{"formula": "orthorhombic NiV2O6 (nickel metavanadate)", "sg": "#65", "case": "at the lattice parameters of NiTa2O6", "xc": "DFT-r2SCAN", "largest spin moment on one atom [μB]": 1.643}